Mo, (111) film, about 8 Å thick, with Nb for the outermost Mo | PBEsol | workfunction: 3.6 eV
AlBN2 (Pmc21, orthorhombic) | HSE06@PBE | theoretical max. energy gap near E_F: 5.390 eV | theoretical HOMO-LUMO gap: 5.390 eV
Ca4HfZr3Te12 (P-1) | r2SCAN (remark: doubtful: it includes the strain energy of another functional's geometry) | alloy formation enthalpy from the Pnma parent compounds CaHfTe3 and CaZrTe3: -0.288 meV per atom
MoRu3 (P63/mmc, hexagonal) | PET-MAD-S 1.6 (machine-learned potential) | cell volume per atom: 14 Å^3/atom
CuAlSSe (Cm, monoclinic), under -2.25% of biaxial strain in the (11-20) plane (on the ordered crystal's own axes) | PBE | theoretical HOMO-LUMO gap: 0.057 eV
Ta4CrW3N8 (P3m1) | PET-OMat-S (machine-learned potential) | E_f: -0.7 eV atom⁻¹
LiC (Immm, orthorhombic), point defect Mg_Li, 1 in 16 | PBEsol | cell length a: 3.553 angstrom | b lattice parameter: 4.842 angstrom | c-axis lattice parameter: 5.396 angstrom | average distance from the impurity site to the 7 nearest atoms: 2.338 angstrom | volume change per atom: -0.344 %
ordered MgTe0.25Se0.75 (P-43m, cubic), point defect Bi_Se, 1 in 12 | PBEsol | total spin moment per cell: 0.997 μ_B | maximum atom-resolved spin moment: 0.297 μ_B
GaAlN2 (R-3m), (11-20) surface, 7.3 Å film | LDA | valence band maximum below the vacuum level: 4.8 eV
HfTiN2 (P4/mmm), Bi substituting for Hf, 1 in 8 | PBEsol | cell length a: 3.128 angstrom | c-axis lattice parameter: 4.401 angstrom | average distance from the impurity site to the 6 nearest atoms: 2.290 angstrom | volume change per atom: 3.034 %
KLiZnS2 (I-4m2, tetragonal), (100) surface plane, 3.9 Å film | MS2 | valence band maximum below the vacuum level: 4.9 eV
YNi2B2C (I4/mmm), (100) surface, 7.1 Å film | LDA | surface energy γ: 2.7 J m-2